## In-Ga-Zn oxide (amorphous, 1:1:2 metal atomic ratio), O atom (bonded to 3 In and 1 Zn; 2.79 Å from the defect) at an O vacancy holding two H (charge +2; as one H on metal and a hydroxyl; the missing O was bonded to 3 In and 1 Zn; nearest metals Zn at 1.9 Å, In at 2.0 Å, In at 2.3 Å, In at 2.9 Å and Zn at 3.7 Å)
r²SCAN results
remark: not checked against measurements; a learned potential made the glass; without the cell's charged background, about 0.2 eV higher per unit of positive charge; with the core hole its sign may differ
initial-state chemical shift of the O 1s binding energy from its mean in the defect-free film: 0.13 eV
O 1s binding energy shift without final-state effects, relative to the same atom in the absence of the defect: 0.34 eV

## amorphous InGaZnO₄, O atom (neighbours Ga at 1.91 Å (which has 4 O), In at 2.21 Å (4 O), In at 2.33 Å (6 O), In at 2.42 Å (6 O); 1.95 Å from the defect) at an O vacancy (charge +2; the missing O was bonded to 3 In and 1 Zn; nearest metals In at 2.2 Å, Zn at 2.3 Å, In at 2.4 Å, In at 2.6 Å and Ga at 3.1 Å)
r²SCAN results
remark: not checked against measurements; a learned potential made the glass; without the cell's charged background, about 0.2 eV higher per unit of positive charge; with the core hole its sign may differ
initial-state chemical shift of the O 1s binding energy from its mean in the defect-free film: 1.05 eV
O 1s binding energy shift without final-state effects, relative to the same atom in the absence of the defect: 1.21 eV

## amorphous In-Ga-Zn oxide (In:Ga:Zn = 2:1:1), O atom (bonded to 1 In, 1 Ga and 1 Zn; 3.61 Å from the defect) at an O vacancy (charge +2; the missing O was bonded to 3 In and 1 Zn; nearest metals In at 2.2 Å, In at 2.2 Å, In at 2.4 Å, Zn at 2.9 Å and In at 3.6 Å)
r²SCAN results
remark: not checked against measurements; a learned potential made the glass; includes a lasting rearrangement of the glass; without the cell's charged background, about 0.2 eV higher per unit of positive charge; with the core hole its sign may differ
initial-state chemical shift of the O 1s binding energy from its mean in the defect-free film: -0.19 eV
O 1s binding energy shift without final-state effects, relative to the same atom in the absence of the defect: 0.19 eV

## In-Ga-Zn oxide (amorphous, 3:2:1 metal atomic ratio), O vacancy holding one H (charge +1)
r²SCAN results
remark: not checked against measurements; a learned potential made the glass; without the cell's charged background, about 0.2 eV higher per unit of positive charge; with the core hole its sign may differ; some sites include a lasting rearrangement of the glass
initial-state O 1s BE shift (avg. over O within 4 Å of the defect vs. same atoms without it, avg. of 6 sites): 0.16 eV
initial-state O 1s binding energy shift (averaged over O atoms within 4 Å of the defect, relative to the same atoms in the defect-free structure, minimum of 6 sites): 0.01 eV
maximum over 6 defect sites of the mean initial-state O 1s core-level binding-energy shift of O atoms within 4 Å of the defect, relative to the same atoms without the defect: 0.35 eV